{"formula": "Li2CrSi4O10", "sg": "No. 2", "xc": "r2SCAN+U+rVV10", "modulus of elasticity in shear [GPa]": 34, "Young's modulus [GPa]": 85}
{"formula": "VO(AsO4)", "sg": "No. 85", "xc": "r2SCAN+rVV10", "modulus of elasticity in shear [GPa]": 46, "Young's modulus [GPa]": 107}
{"formula": "Cu4Fe2O5", "sg": "No. 7", "xc": "r2SCAN+U", "modulus of elasticity in shear [GPa]": 14, "Young's modulus [GPa]": 39}
{"formula": "Er2Fe6Co6P7", "sg": "P-6", "xc": "r²SCAN", "modulus of elasticity in shear [GPa]": 113, "Young's modulus [GPa]": 279}
{"formula": "ordered Ge0.5Si0.5O2", "sg": "No. 13", "xc": "r²SCAN", "modulus of elasticity in shear [GPa]": 186, "Young's modulus [GPa]": 460}
{"formula": "Sr3Sc2O5Se", "sg": "No. 123", "xc": "r²SCAN", "modulus of elasticity in shear [GPa]": 43, "Young's modulus [GPa]": 111}
{"formula": "Ca6MnBi3N2", "sg": "I4/mmm", "xc": "r2SCAN+rVV10", "modulus of elasticity in shear [GPa]": 30.2, "Young's modulus [GPa]": 77}
{"formula": "Li2CaTi3Sb2Te3", "sg": "R3m", "xc": "r²SCAN", "modulus of elasticity in shear [GPa]": 30, "Young's modulus [GPa]": 75}
{"formula": "MnFeAl2", "sg": "No. 139", "xc": "PBEsol", "modulus of elasticity in shear [GPa]": 74, "Young's modulus [GPa]": 194}
{"formula": "Co7Si", "sg": "No. 42", "xc": "r²SCAN", "modulus of elasticity in shear [GPa]": 49, "Young's modulus [GPa]": 137}
{"formula": "Zn2MoTc2N6", "sg": "P1", "xc": "r²SCAN", "modulus of elasticity in shear [GPa]": 83, "Young's modulus [GPa]": 222}
{"formula": "LiB5O2N4", "sg": "No. 115", "xc": "r²SCAN", "modulus of elasticity in shear [GPa]": 197, "Young's modulus [GPa]": 481}
{"formula": "Fe20TiO32", "sg": "No. 155", "xc": "r2SCAN+U", "modulus of elasticity in shear [GPa]": 64, "Young's modulus [GPa]": 170}
{"formula": "Cu3FeGaRh3O9", "sg": "No. 156", "xc": "r2SCAN+U+rVV10", "modulus of elasticity in shear [GPa]": 50, "Young's modulus [GPa]": 138}
{"formula": "MgSn18S41", "sg": "P1", "xc": "r2SCAN+rVV10", "modulus of elasticity in shear [GPa]": 18, "Young's modulus [GPa]": 44}
{"formula": "La2Cu2O5", "sg": "No. 84", "xc": "r2SCAN+U", "modulus of elasticity in shear [GPa]": 53, "Young's modulus [GPa]": 141}
{"formula": "Nb2MnAl5", "sg": "No. 115", "xc": "r²SCAN", "modulus of elasticity in shear [GPa]": 96, "Young's modulus [GPa]": 230}
{"formula": "MnO2", "sg": "P-31m", "xc": "r²SCAN", "modulus of elasticity in shear [GPa]": 155, "Young's modulus [GPa]": 386}
{"formula": "YFeGeH", "sg": "No. 129", "xc": "PBEsol", "modulus of elasticity in shear [GPa]": 69, "Young's modulus [GPa]": 170}
{"formula": "Cu3O2(BO3)", "sg": "No. 14", "xc": "r²SCAN", "modulus of elasticity in shear [GPa]": 59, "Young's modulus [GPa]": 155}
{"formula": "ordered Mg0.5Zn0.5Se", "sg": "No. 31", "xc": "r2SCAN+rVV10", "modulus of elasticity in shear [GPa]": 22, "Young's modulus [GPa]": 59}
{"formula": "HfWO4", "sg": "No. 14", "xc": "r²SCAN", "modulus of elasticity in shear [GPa]": 120, "Young's modulus [GPa]": 313}
{"formula": "Nb2Mn4Ga3C3", "sg": "No. 63", "xc": "r²SCAN", "modulus of elasticity in shear [GPa]": 100, "Young's modulus [GPa]": 241}
{"formula": "LuCuO3", "sg": "No. 14", "xc": "r2SCAN+U", "modulus of elasticity in shear [GPa]": 71.6, "Young's modulus [GPa]": 187}